| crystal | symmetry | system | method | E_f [eV atom⁻¹] |
|---|---|---|---|---|
| cubic SiH4 | I-43m, #217 | - | rev-vdW-DF2 | 0.02 |
| SnGeAs4Se8 | - | sheet | LDA | -0.15 |